{"formula": "SiO2", "case": "O PKA, α-quartz structure, bonded to 2 Si, 180-atom cell at 0 K, kicked about 3° off [000-1], 45° from pointing at a bonded neighbour, on a line that passes 1.2 Å from the Si atom 1.1 Å ahead", "xc": "r²SCAN molecular dynamics", "remark": "this method missed its lab check in oxides; from the kinematics of one head-on collision with a free atom", "minimum H ion energy to give the threshold recoil (for any lasting damage) [eV]": 88.3, "minimum He ion energy to give the threshold recoil (for any lasting damage) [eV]": 30.8, "minimum B ion energy to give the threshold recoil (for any lasting damage) [eV]": 20.5, "minimum F ion energy to give the threshold recoil (for any lasting damage) [eV]": 19.8, "minimum Ar ion energy to give the threshold recoil (for any lasting damage) [eV]": 24.1, "minimum As ion energy to give the threshold recoil (for any lasting damage) [eV]": 34.0}
{"formula": "cubic magnesium oxide MgO", "sg": "Fm-3m, no. 225", "case": "O PKA, bonded to 6 Mg, 184-atom cell at 0 K, kicked along [-0.24 -0.73 1], 37° from pointing at a bonded neighbour, on a line that passes 0.7 Å from the O atom 2.9 Å ahead", "xc": "r²SCAN molecular dynamics", "remark": "this method missed its lab check in oxides; from the kinematics of one head-on collision with a free atom", "minimum H ion energy to give the threshold recoil (for any lasting damage) [eV]": 106, "minimum He ion energy to give the threshold recoil (for any lasting damage) [eV]": 37.0, "minimum B ion energy to give the threshold recoil (for any lasting damage) [eV]": 24.6, "minimum F ion energy to give the threshold recoil (for any lasting damage) [eV]": 23.9, "minimum Ar ion energy to give the threshold recoil (for any lasting damage) [eV]": 29.0, "minimum As ion energy to give the threshold recoil (for any lasting damage) [eV]": 40.9}
{"formula": "Si3N4", "case": "Si PKA, β-Si3N4 structure, bonded to 4 N, 182-atom cell at 0 K, kicked along [-0.9 -0.1 1 -0.09], 56° from pointing at a bonded neighbour, on a line that passes 1.3 Å from the N atom 3.0 Å ahead", "xc": "r²SCAN molecular dynamics", "remark": "not checked against measurements; the damage is inferred, as a replacement chain ran right across the periodic cell; from the kinematics of one head-on collision with a free atom", "minimum H ion energy to give the threshold recoil (for any lasting damage) [eV]": 579, "minimum He ion energy to give the threshold recoil (for any lasting damage) [eV]": 177, "minimum B ion energy to give the threshold recoil (for any lasting damage) [eV]": 96.5, "minimum F ion energy to give the threshold recoil (for any lasting damage) [eV]": 80.5, "minimum Ar ion energy to give the threshold recoil (for any lasting damage) [eV]": 79.9, "minimum As ion energy to give the threshold recoil (for any lasting damage) [eV]": 97.7}
{"formula": "C", "sg": "Fd-3m", "case": "recoiling C atom, bonded to 4 C, 184-atom cell at 0 K, kicked along [-1 -0.48 0.9], 16° from pointing at a bonded neighbour, on a line that passes 0.4 Å from the C atom 1.5 Å ahead", "xc": "r²SCAN molecular dynamics", "remark": "not checked against measurements; from the kinematics of one head-on collision with a free atom", "minimum H ion energy to give the threshold recoil (for any lasting damage) [eV]": 188, "minimum He ion energy to give the threshold recoil (for any lasting damage) [eV]": 71.7, "minimum B ion energy to give the threshold recoil (for any lasting damage) [eV]": 53.9, "minimum F ion energy to give the threshold recoil (for any lasting damage) [eV]": 56.7, "minimum Ar ion energy to give the threshold recoil (for any lasting damage) [eV]": 75.7, "minimum As ion energy to give the threshold recoil (for any lasting damage) [eV]": 113}
{"formula": "SiGe", "sg": "F-43m", "case": "recoiling Ge atom, bonded to 4 Si, 144-atom cell at 0 K, kicked along [0.32 -0.48 1], 26° from pointing at a bonded neighbour, on a line that passes 1.1 Å from the Si atom 2.2 Å ahead", "xc": "r²SCAN molecular dynamics", "remark": "not checked against measurements; from the kinematics of one head-on collision with a free atom", "minimum H ion energy to give the threshold recoil (for any lasting damage) [eV]": 304, "minimum He ion energy to give the threshold recoil (for any lasting damage) [eV]": 82.8, "minimum B ion energy to give the threshold recoil (for any lasting damage) [eV]": 36.4, "minimum F ion energy to give the threshold recoil (for any lasting damage) [eV]": 24.9, "minimum Ar ion energy to give the threshold recoil (for any lasting damage) [eV]": 17.9, "minimum As ion energy to give the threshold recoil (for any lasting damage) [eV]": 16.4}
{"formula": "cubic Si", "sg": "Fd-3m, no. 227", "case": "Si PKA, bonded to 4 Si, 144-atom cell at 0 K, kicked along [0.77 -1 0.16], 43° from pointing at a bonded neighbour, on a line that passes 0.7 Å from the Si atom 3.8 Å ahead", "xc": "r²SCAN molecular dynamics", "remark": "not checked against measurements; may be too low, as the damage wasn't relaxed; from the kinematics of one head-on collision with a free atom", "minimum H ion energy to give the threshold recoil (for any lasting damage) [eV]": 102, "minimum He ion energy to give the threshold recoil (for any lasting damage) [eV]": 31.4, "minimum B ion energy to give the threshold recoil (for any lasting damage) [eV]": 17.1, "minimum F ion energy to give the threshold recoil (for any lasting damage) [eV]": 14.2, "minimum Ar ion energy to give the threshold recoil (for any lasting damage) [eV]": 14.1, "minimum As ion energy to give the threshold recoil (for any lasting damage) [eV]": 17.3}